DFT results

Crystal  System  Method  Remark  ¹⁷O C_Q [MHz]  EFG tensor asymmetry
non-crystalline InGaZnO₄  O atom (neighbours Ga at 1.89 Å (which has 4 O), Zn at 1.95 Å (4 O), In at 2.30 Å (6 O), In at 2.50 Å (5 O); 3.98 Å from the defect) at an O vacancy (charge +2; the missing O was bonded to 3 In and 1 Zn; nearest metals In at 2.1 Å, Zn at 2.2 Å, In at 2.4 Å, In at 2.9 Å and Ga at 3.0 Å)  LAK on r2SCAN geometries  such values missed their lab check; a learned potential made the glass  3.87  0.50